Computed values

Formula  Space group  Method  Remark  Result
Au2AsPO8  C2  r²SCAN  doubtful  harmonic average of the effective mass of holes over crystal directions 2.444 m_e
MgLa2SiO6  #148  PBEsol  -  harmonic average of the effective mass of holes over crystal directions 1.758 m_e; elastic modulus C13 100.3 GPa; elastic modulus C33 351.5 GPa; elastic modulus C44 88.60 GPa
Au2InAlS2Se2  P1  PBEsol  doubtful  harmonic average of the effective mass of holes over crystal directions 1.065 m_e
SnZrCl6  R-3  WC  doubtful  harmonic average of the effective mass of holes over crystal directions 1.428 m_e
CsYCdCl6  #149  LDA  doubtful  harmonic average of the effective mass of holes over crystal directions 5.849 m_e
Sb2SiO5  #36  HLE17  -  harmonic average of the effective mass of holes over crystal directions 2.381 m_e
Mg2Be2SSe3  #156  r²SCAN  -  harmonic average of the effective mass of holes over crystal directions 0.609 m_e
Ca3Sc4O9  #148  PBEsol  -  harmonic average of the effective mass of holes over crystal directions 1.133 m_e; Hill shear modulus 65.58 GPa; E_VRH 170.9 GPa; elastic modulus C11 247.0 GPa; elastic modulus C12 106.5 GPa
K2SnMg2Te4  C2/m  MS1  -  harmonic average of the effective mass of holes over crystal directions 0.572 m_e
strontium carbonate  #11  r²SCAN  -  harmonic average of the effective mass of holes over crystal directions 2.024 m_e; highest phonon frequency at q = 0 for the cell used in the calculation 1471 1/cm
RbIrS2  #166  TASK  -  harmonic average of the effective mass of holes over crystal directions 0.854 m_e
Cs3TlIn2O6  #12  PBEsol  -  harmonic average of the effective mass of holes over crystal directions 1.579 m_e; Hill shear modulus 38.25 GPa; E_VRH 100.2 GPa; highest phonon frequency at q = 0 for the cell used in the calculation 437.5 1/cm; mixing enthalpy with respect to R-3m CsTlO2 and R-3m CsInO2 0.921 meV atom⁻¹; Poisson's ratio (Voigt–Reuss–Hill average) 0.310